We ran EAM (force field) on Ti5CuNi2 (I4/mmm, tetragonal) (remark: doubtful: the cell and its end members may not have kept one structure) and found that its energy of mixing from Ti5Ni3 and Ti5Cu3 in the Im-3m structure is 0.467 meV/atom.